First-principles data

Compound & Symmetry & Case & Method & Remark & Result \\
\hline
the gas-phase ion-pair formation e⁻ + AlH3(NCMe) → AlH3⁻ + MeCN⁺ + e⁻ & - & NCMe: acetonitrile & ωB97M-V//ωB97X-D3(BJ) & not checked against measurements & thermochemical onset at 0 K 12.46 eV \\
Ge & Fd-3m, no. 227 & shear plane (111), shear direction [1-10], remaining stresses zero & DFT (PBEsol) & - & true stress in shear at 1.4% strain 0.58 GPa; true stress in shear at 3.5% strain 1.42 GPa; true stress in shear at 7% strain 2.76 GPa; true stress in shear at 10.5% strain 3.88 GPa; true stress in shear at 14% strain 4.66 GPa; true stress in shear at 17.5% strain 5.17 GPa \\